monoclinic CsPbPdCl6 (C2) by r²SCAN+rVV10 -> electron effective mass 14.00 electron masses
hexagonal Y3PdIn3Si2 (P-62m) by DFT-r2SCAN -> colour CIELAB (L*) 75, colour CIELAB (a*) 6, colour CIELAB (b*) -7, colour CIELAB (C*) 9
orthorhombic La2RhCu3 (Pmm2) by DFT-r2SCAN -> width of hyperbolic range 0.00 eV, mean interband ε2 from 800 to 2500 nm 37
triclinic TlRe3Se4Cl2 (P-1) by r²SCAN+rVV10 -> electron effective mass 1.40 electron masses
orthorhombic SmGaSb2 (C2221) by r²SCAN+rVV10 -> unscreened plasma energy of free electrons 3.42 eV, least unscreened plasma energy over polarisations 1.17 eV, lowest plasmon 15.03 eV, sunlight absorbed by an opaque piece 46 %, daylight through a 10 nm film 23 %, width of hyperbolic range 0.28 eV
rhombohedral In2(CN2)3 (R-3c) by DFT-r2SCAN -> elastic constant (C11) 89.2 GPa, elastic constant (C12) 47.7 GPa, elastic constant (C13) 61.7 GPa, elastic constant (C33) 343 GPa, elastic constant (C44) 22.0 GPa, elastic constant (C14) 0.5 GPa
CaCu4Ga6 (P-6m2) by DFT-r2SCAN -> interband ε2 (0.5 eV) 148, interband ε2 (0.75 eV) 75, interband ε2 (1 eV) 64, interband ε2 (1.25 eV) 49, interband ε2 (1.5 eV) 38, interband ε2 (2 eV) 24
BaCaPuO6 (P-31c) by r²SCAN shifted to the HSE06 gap + SOC -> refractive index at 589 nm (across c) 2.33, refractive index at 589 nm (along c) 2.29
Li2ReF6 (P42/mnm) by DFT-r2SCAN -> formation energy -2.75 eV per atom
monoclinic CsRb2KSb2O5 (Cm) by DFT-r2SCAN -> electron mass (at 14° from the normal to the bc plane) 0.85 m_e, electron mass (along b) 1.6 m_e, electron mass (at 14° from c) 4.8 m_e
C4H4N2 (Pna21) by r²SCAN+rVV10 -> electron density of states mass 7.8 m_e, effective density of conduction states at 300 K 5.5e+20 per cm³, distance to the next conduction band 0.00 eV, hole mass 9.3 m_e, hole density of states mass 10 m_e, effective density of valence states at 300 K 8.1e+20 per cm³
orthorhombic MnGaB (Cmmm) by DFT-r2SCAN -> log moment slope with log volume 1.42, hydrostatic bulk modulus 120 GPa
monoclinic Cu5Sn2S7 (Cc) by DFT-r2SCAN -> nearest neighbours (Cu–S) 2.27 Å, nearest neighbours (Sn–S) 2.42 Å
C16H12Br2CuN8 (P-1) by r²SCAN+rVV10 -> mean Bader charge (Cu) 0.97 e, mean Bader charge (C) 0.27 e, mean Bader charge (N) -0.71 e, mean Bader charge (H) 0.12 e, mean Bader charge (Br) -0.56 e
tetragonal Y2NiPt4Ga3 (P-4m2) by DFT-r2SCAN -> mean Bader basin volume (Y) 15.2 Å³, mean Bader basin volume (Ni) 13.5 Å³, mean Bader basin volume (Pt) 23.3 Å³, mean Bader basin volume (Ga) 13.6 Å³
orthorhombic ThRu2SiC (Cmcm) by DFT-r2SCAN -> volume 15.8 Å³ per atom